DFT results

- 4H-SiC, Sr-on-Si substitution (SrSi), 4H polytype, quasi-cubic (k) Si site, charge -2, no free-carrier scattering, averaged over directions: HSE06 (partly with r²SCAN force constants) + T-matrix and Boltzmann transport (remark: the same calculation in r2SCAN missed its lab check on dopants that give free carriers; the defect's scattering is probably a little low; may not be converged in the phonon mesh; from a small supercell, whose images affect the defect strongly) threshold defect concentration (lowering the lattice thermal conductivity at 300 K by 10%) 1.7e+18 cm⁻³, threshold defect concentration (lowering the lattice thermal conductivity at 300 K by 50%) 3.2e+19 cm⁻³